Task: estimate the r²SCAN on r²SCAN+rVV10 geometries result for the reaction Si-CH3 + CH3OH → Si-OCH3 + CH4 of one molecule with one Si-CH3 bond in a-SiCN:H with 39 at.% H (modeled as Si36N22C28H54) (at one 1.86 Å bond picked for a low transition state, with the attacked Si bonded to 2 N and 2 C, and the leaving C to 3 H and 1 Si at angles of 110°, 111° and 112° to the bond) (remark: not checked against measurements; the glass is a bond-switching model).
Answer: energy of the molecule beside the bond before it reacts (relative to the free gas and the empty glass) -0.15 eV